| formula | space group | functional | remark | V/N [A^3/atom] |
|---|---|---|---|---|
| CaLaPd2As2 | P-3m1, No. 164 | PET-OMat-S (machine-learned potential) | - | 22.3 |
| SnZrBr6 | R-3, No. 148 | PBEsol | - | 31.4 |
| Sc6FeSe2 | P-62m | PET-OMat-S (machine-learned potential) | - | 19.8 |
| RuCoPbO6 | P312, No. 149 | PBEsol | - | 12.1 |
| Sc2NiGa | P4/mmm, No. 123 | SevenNet-0 (machine-learned potential) | - | 17.5 |
| Pt2NiTe6 | P-31m, No. 162 | r2SCAN | - | 25.0 |
| NbSn2S6 | C2/m, No. 12 | rVV10 | - | 22.9 |
| As3PSe6 | Cm | rev-vdW-DF2 | - | 23.6 |
| AgCuIn2Te4 | I-42m, No. 121 | SOGGA | - | 30.8 |
| ZnCd3Hg2S6 | P1, No. 1 | Stillinger-Weber (force field) | - | 24.0 |
| Fe2Pt3Ni4 | C2/m, No. 12 | HSE06 | - | 13.2 |
| Rb3Te2Se | P3, No. 143 | r2SCAN | - | 45.4 |
| W2VSnS8 | Imm2, No. 44 | rVV10 | - | 19.7 |
| MnAl2Ge | Cmcm, No. 63 | PET-OMat-S (machine-learned potential) | - | 14.8 |
| La2LuScO6 | P3m1, No. 156 | HSE06 | - | 14.2 |
| CoPtCuAl5 | P4mm | r2SCAN | - | 13.8 |
| ordered BTe0.75Se0.25S | P1, No. 1 | PET-MAD-S 1.6+D3(BJ) (machine-learned potential) | - | 25.8 |
| ScTiHf2Pd12 | I4/mmm | PBEsol | - | 15.1 |
| Cr3WB4 | Pc, No. 7 | r2SCAN | - | 8.8 |
| YNi3Tl2 | Cmmm | r2SCAN | - | 17.9 |
| La6SbBi5 | C2/m | PET-OMat-S (machine-learned potential) | - | 36.7 |
| NiC2N2SeS | Cm, No. 8 | rev-vdW-DF2 | - | 16.4 |
| ScNbB3 | Cmcm, No. 63 | r2SCAN | - | 10.5 |
| Pb4SnS2Se3 | Cm | PBEsol | doubtful: it relaxed to a cell whose proportions differ from the given one's by over 8% | 26.9 |
| Ba2CuAu3P8 | C2 | PBEsol | - | 21.6 |
| CaIn2Ge2 | P-3m1 | PBEsol | - | 24.4 |
| Zn2HgO3 | C2/m, No. 12 | BEEF-vdW | - | 12.9 |
| ordered In0.5Al0.5ScO3 | Cm, No. 8 | r2SCAN | - | 11.6 |
| USbAsO6 | Cm, No. 8 | SevenNet-l3i5+D3(BJ) (machine-learned potential) | - | 14.1 |
| Y5AuSe4 | I4/m, No. 87 | r2SCAN | - | 24.5 |
| Co4NiAl5 | P4/mmm, No. 123 | r2SCAN | - | 11.4 |
| ZnAl4As4Se | R3m, No. 160 | HSE06 | - | 23.0 |